DFT results

Q: What does r²SCAN give for Na<sub>2</sub>BiAsTe<sub>4</sub> in #10?
A: The non-SOC r2SCAN band gap is 0.95 eV.

Task: estimate the r2SCAN+rVV10 result for C<sub>8</sub>H<sub>2</sub>Br<sub>4</sub>S<sub>2</sub> in #15.
Answer: ΔH<sub>f</sub> 0.20 eV/atom

Q: What does r²SCAN give for Y<sub>4</sub>AgGa<sub>3</sub> in #123?
A: The average net Bader charge per Y atom is 1.50 e, the average net Bader charge per Ag atom is -1.34 e and the average net Bader charge per Ga atom is -1.55 e.

Task: estimate the r²SCAN result for Sc<sub>3</sub>NiZn<sub>8</sub> in #160.
Answer: volume-specific absorption cross-section σ<sub>abs</sub>/V of a small sphere in H₂O (400–700 nm) 16 μm²/μm³ and volume-specific absorption cross-section σ<sub>abs</sub>/V of a small sphere in H₂O (700–1350 nm) 4.5 μm²/μm³

Task: estimate the r²SCAN result for V<sub>2</sub>CrB<sub>2</sub> in #127.
Answer: magnetization 0.034 T and spin polarization P at the Fermi energy -34 %

Task: estimate the r²SCAN result for Ti<sub>6</sub>NbSb in #38.
Answer: average net Bader charge per Ti atom 0.46 e, average net Bader charge per Nb atom -1.08 e and average net Bader charge per Sb atom -1.67 e

Q: What does r²SCAN give for CaCu5Ge2 in Immm?
A: The ΔH<sub>f</sub> is -0.16 eV/atom.

Task: estimate the r2SCAN+rVV10 result for C<sub>14</sub>H<sub>8</sub>Cl<sub>2</sub> in #2.
Answer: bulk-to-shear modulus ratio 2.39, longitudinal sound velocity 3.50 km s⁻¹, shear wave velocity 1.82 km s⁻¹, mean sound velocity v<sub>m</sub> 2.03 km s⁻¹, Debye temperature (Θ<sub>D</sub>) 277 K and κ<sub>L</sub>,min 0.83 W/m-K

Q: What does r2SCAN+rVV10 give for CaLa<sub>6</sub>Te<sub>8</sub> in #225?
A: The average net Bader charge per Ca atom is 1.45 e, the average net Bader charge per La atom is 1.58 e and the average net Bader charge per Te atom is -1.37 e.

Task: estimate the r²SCAN result for FeCoNiGa in #216.
Answer: 450 nm reflectance 59 %, 550 nm reflectance 44 %, 633 nm reflectance 53 % and 650 nm reflectance 56 %

Task: estimate the HSE06 result for SrAs<sub>2</sub>O<sub>6</sub> in #193.
Answer: calculated smallest direct gap 5.84 eV and calculated fundamental gap including spin–orbit effects 5.57 eV

Q: What does r2SCAN+rVV10 give for C<sub>5</sub>H<sub>5</sub>N<sub>9</sub>O<sub>6</sub> in #2?
A: The H–N nearest-neighbor distance is 1.02 angstrom, the C–H nearest-neighbor distance is 1.08 angstrom, the O–N nearest-neighbor distance is 1.22 angstrom, the C–N nearest-neighbor distance is 1.32 angstrom, the d<sub>NN</sub>(N–N) is 1.32 angstrom and the d<sub>NN</sub>(C–C) is 1.39 angstrom.

Q: What does r²SCAN give for aragonite CaCO<sub>3</sub>?
A: The m<sub>h</sub>* along b is 1.1 mₑ, the hole effective mass along c is 1.3 mₑ and the effective mass of holes in the a direction is 25 mₑ.

Q: What does r²SCAN give for PaRuGa<sub>2</sub> in #11?
A: The atomic volume is 18.1 A^3/atom.

Task: estimate the r2SCAN+rVV10 result for Cs<sub>2</sub>TlIrCl<sub>6</sub> in #225.
Answer: iridium 5d band centre (filled states only, valence band top at zero) -1.97 eV, Cl 3p orbital occupancy per atom 5.5 and chlorine 3p band centre (filled states only, valence band top at zero) -2.92 eV

Task: estimate the r²SCAN result for La<sub>2</sub>Ni<sub>3</sub>Ga<sub>4</sub>Al in #115.
Answer: volume-specific absorption cross-section σ<sub>abs</sub>/V of a small sphere in H₂O (400–700 nm) 19 μm²/μm³ and volume-specific absorption cross-section σ<sub>abs</sub>/V of a small sphere in H₂O (700–1350 nm) 5.8 μm²/μm³

Q: What does r²SCAN give for Cu<sub>4</sub>NiSe<sub>4</sub> in #121?
A: The Cu 3d partial density of states at the Fermi level per eV per Cu atom is 0.31, the Ni 3d partial density of states at the Fermi level per eV per Ni atom is 1.47 and the Se 4p partial density of states at the Fermi level per eV per Se atom is 0.58.

Q: What does r2SCAN+rVV10 give for Ca2ScZrSb4 in P2/m?
A: The 450 nm reflectance is 30 %, the 550 nm reflectance is 32 %, the 633 nm reflectance is 40 % and the 650 nm reflectance is 42 %.

Q: What does r²SCAN give for YNbGe in #129?
A: The mean Y Bader volume is 17.4 Å^3, the mean Nb Bader volume is 18.1 Å^3 and the mean Ge Bader volume is 28.2 Å^3.

Q: What does r²SCAN give for YWMnSi<sub>2</sub> in #119?
A: The ε<sub>2</sub>^inter(3 eV) is 16 and the ε<sub>2</sub>^inter(5 eV) is 10.

Task: estimate the r2SCAN+rVV10 result for C<sub>19</sub>H<sub>11</sub>Cl<sub>2</sub>CuN<sub>3</sub>OS<sub>2</sub> in #2.
Answer: calculated smallest direct gap 1.46 eV

Task: estimate the r²SCAN result for CaGaGe in #194.
Answer: Ga 4s orbital occupancy per atom 1.2, gallium 4s band centre (filled states only, Fermi level at zero) -7.22 eV, Ga 4p orbital occupancy per atom 2.4, gallium 4p band centre (filled states only, Fermi level at zero) -3.70 eV, Ge 4s orbital occupancy per atom 1.4 and germanium 4s band centre (filled states only, Fermi level at zero) -9.10 eV

Task: estimate the r2SCAN+rVV10 result for Ba<sub>4</sub>BiP in #123.
Answer: average interband ε₂ between 800 and 2500 nm 4.4

Task: estimate the HSE06 result for Cs<sub>3</sub>PuCl<sub>7</sub> in #8.
Answer: calculated smallest direct gap 2.28 eV

Q: What does r²SCAN give for Sr4SnRuO8 in P4/mmm?
A: The charge-current spin polarization P<sub>j</sub> is -73 %.

Task: estimate the r2SCAN+rVV10 result for Sr<sub>2</sub>Ca<sub>3</sub>LaTe<sub>6</sub> in #12.
Answer: DOS(E<sub>F</sub>) 0.25 per eV per atom

Task: estimate the r2SCAN+rVV10 result for Ba2RhPt3Bi4 in P-4m2.
Answer: unscreened Drude ħω_p 3.90 eV, unscreened plasma energy (minimum over polarisation directions) 1.91 eV, lowest plasmon frequency 11.03 eV, Q<sub>LSP</sub> (−ε′/ε″) at 633 nm 0.05, fraction of incident sunlight absorbed by an opaque specimen 46 % and luminous transmittance of a 10 nm thick film 39 %

Task: estimate the r2SCAN+rVV10 result for FrCl<sub>4</sub>F in #12.
Answer: mean Fr Bader volume 42.1 Å^3, mean Cl Bader volume 29.1 Å^3 and mean F Bader volume 16.0 Å^3

Q: What does r²SCAN give for Ca<sub>3</sub>Cu<sub>3</sub>Zn in #63?
A: The L* value is 89, the CIELAB red-green coordinate a* is -3, the yellowness (b*) is 11 and the CIELAB chroma C* is 12.

Q: What does HSE06 give for TlGeCl<sub>3</sub> in #11?
A: The calculated bandgap energy is 3.98 eV.

Task: estimate the r²SCAN result for SrAu2Al in Pnma.
Answer: Au 5d orbital occupancy per atom 9.7, gold 5d band centre (filled states only, Fermi level at zero) -5.02 eV, Al 3p orbital occupancy per atom 2.8 and aluminum 3p band centre (filled states only, Fermi level at zero) -2.99 eV

Task: estimate the r²SCAN result for PtV<sub>3</sub>O<sub>9</sub> in #15.
Answer: average net Bader charge per Pt atom 1.74 e, average net Bader charge per V atom 2.26 e and average net Bader charge per O atom -0.95 e